1. 4H-SiC in P63mc, As on Si's site next to C on Si's site, 4H polytype, charge +1, on the Si site with 4 C at 1.88 to 1.89 Å: r²SCAN (remark: such values missed their lab check) initial-state chemical shift of the carbon 1s binding energy for one atom 1.0 Å from the centre of the defect, referenced to the perfect lattice 2.08 eV, initial-state chemical shift of the carbon 1s binding energy for one atom 1.5 Å from the centre of the defect, referenced to the perfect lattice 4.09 eV, C 1s ΔBE (initial state, defective minus perfect crystal, 2-atom average at 2.3 Å from the defect center) 1.19 eV, C 1s ΔBE (initial state, defective minus perfect crystal, 2-atom average at 2.5 Å from the defect center) 1.17 eV, initial-state chemical shift of the carbon 1s binding energy for one atom 3.0 Å from the centre of the defect, referenced to the perfect lattice 1.16 eV, initial-state chemical shift of the carbon 1s binding energy for one atom 3.3 Å from the centre of the defect, referenced to the perfect lattice 1.30 eV
2. C in Fd-3m, Al on C's site next to As on C's site, charge +2: r²SCAN (remark: such values missed their lab check; one k-point can split like atoms by about 0.3 eV) C 1s ΔBE (initial state, defective minus perfect crystal, 2-atom average at 4.0 Å from the defect center) 1.60 eV